DFT results

Crystal  Symmetry  Functional  Remark  Mean atomic volume [Å³/atom]
GdGaO3  R3c  DFT (PBEsol)  -  11.2
GaTiSi  Cmcm  optB86b-vdW  -  15.0
NbCo2Zn  Fm-3m  N12  -  12.5
Mo2ZrN3  R32  MACE-MPA-0 (machine-learned potential)  doubtful: it relaxed to a cell whose proportions differ from the given one's by over 8%  10.9